Computed values

Task: estimate the r2SCAN+U result for the (10-10) surface of Mn4B2S6O25 in P-3 (ending in 2 O over O, from the bulk band edges).
Answer: electron affinity 3.33 eV